- ordered Hf0.5Zr0.5O2 (space group P-1), cobalt substitutional on hafnium (Co(Hf)), ordered alloy: r²SCAN with HSE06 band edges (remark: such peaks were too low in GaN; this method missed its lab check on levels) emission peak energy for radiative electron capture in charge state -1 2.18 eV
- c-BN, silver interstitial (Ag(i)): r²SCAN with HSE06 band edges (remark: a lower state may be missing; not converged with the cell's size; the guest may have taken a host atom's site; such peaks were too low in GaN) emission peak energy for radiative hole capture in charge state -1 2.43 eV
- ordered In0.25Al0.75P (space group P-43m), hafnium substitutional on indium (Hf(In)), ordered alloy: r²SCAN with HSE06 band edges + a polaron self-interaction correction (remark: such peaks were too low in GaN; this method missed its lab check on levels) emission peak energy for radiative hole capture in charge state 0 1.77 eV
- Ge4Se3S (space group P-1), Nb on Ge's site, an ordered alloy, on the 2i site with 1 S + 2 Se neighbours at a mean 2.53 Å: r²SCAN+rVV10 with HSE06 band edges (remark: such peaks were too low in GaN) emission peak energy for radiative electron capture in charge state +1 0.42 eV
- cubic Sc2O3 (space group Ia-3), Fe on Sc's site, on the 8a site with 6 O neighbours at a mean 2.12 Å: r²SCAN with HSE06 band edges (remark: such peaks were too low in GaN; this method missed its lab check on levels) emission peak energy for radiative hole capture in charge state -1 2.75 eV
- ordered Ga0.875Al0.125As (space group F-43m), ruthenium interstitial (Ru(i)), ordered alloy: r²SCAN with HSE06 band edges (remark: a lower state may be missing; such peaks were too low in GaN) emission peak energy for radiative electron capture in charge state +1 0.74 eV
- Al7BN8 (space group Cm), palladium substitutional on aluminum (Pd(Al)), chemically ordered alloy, 4b site, 4 N neighbors, mean bond length 1.90 Å: r²SCAN with HSE06 band edges (remark: such peaks were too low in GaN) emission peak energy for radiative electron capture in charge state 0 1.91 eV
- Si2CN4 (space group Aea2), cobalt interstitial (Co(i)): r²SCAN with HSE06 band edges (remark: a lower state may be missing; such peaks were too low in GaN) emission peak energy for radiative hole capture in charge state 0 1.04 eV